With HSE06, we obtain for ordered LaAs0.5Sb0.375P0.125 (I4/mmm) (uniaxially strained by +4.5% along [001], zero transverse strain) a theoretical band gap of 0.0 eV.
Calculations on Tl2MnSnTe4 (I-42m) (+1% (001) biaxial strain) with evGW0@r²SCAN yield a theoretical band gap of 1.2 eV.